Computed values

At the hybrid DFT (HSE06) level, a Fe-for-Ti substitution (Fe_Ti) in rutile TiO2 [P42/mnm, #136] (charge +1, spin 3/2, about C2v symmetry, nucleus: O with 2 Ti at 1.91 Å and 1 Fe at 2.04 Å, 2.04 Å from the atom with the most spin) (remark: this charge is never the stable one; the ground state is unsure) shows an isotropic ¹⁷O hyperfine coupling a of -1.90 MHz, an axial ¹⁷O hyperfine coupling b (A∥ = a + 2b) of 0.75 MHz, a quadrupole coupling eQVzz/h of ¹⁷O of -4.25 MHz, a field-gradient asymmetry η of 0.38, a net spin on the atom (in its Voronoi cell) of -0.016 electrons and a net p spin on the atom (in its PAW sphere) of -0.016 electrons.
According to DD-PBE0 on HSE06 geometries, an Au-for-Si substitution (Au_Si) in α-quartz SiO2 (charge +1, spin 1, about C1 symmetry, nucleus: O with 1 Si at 1.65 Å and 1 Au at 1.87 Å, 1.87 Å from the atom with the most spin, the higher in isotropic coupling's size of 2 such) has an isotropic ¹⁷O hyperfine coupling a of -20.6 MHz, an axial ¹⁷O hyperfine coupling b (A∥ = a + 2b) of -38.7 MHz, a quadrupole coupling eQVzz/h of ¹⁷O of 9.56 MHz and a net spin on the atom (in its Voronoi cell) of 0.461 electrons.
According to r²SCAN on HSE06 geometries, interstitial Ru in monoclinic HfO2 [P21/c] (charge -1, spin 1/2, about C1 symmetry, nucleus: O with 4 Hf at 2.18 to 2.32 Å and 1 Ru at 2.28 Å, 2.28 Å from the atom with the most spin) (remark: this charge is never the stable one; in a test radical the isotropic part was over 25% off the all-electron value) has an isotropic ¹⁷O hyperfine coupling a of -79.0 MHz and an axial ¹⁷O hyperfine coupling b (A∥ = a + 2b) of -12.5 MHz.
According to DD-PBE0 on HSE06 geometries, a N-for-O substitution (N_O) in m-ZrO2 (charge 0, spin 1/2, on the O site with 3 Zr at a mean 2.09 Å, about C1 symmetry, nucleus: O with 3 Zr at 2.05 to 2.15 Å, 2.83 Å from the atom with the most spin) (remark: this charge is never the stable one) has an isotropic ¹⁷O hyperfine coupling a of -5.36 MHz, an axial ¹⁷O hyperfine coupling b (A∥ = a + 2b) of -4.35 MHz and a net spin on the atom (in its Voronoi cell) of 0.026 electrons.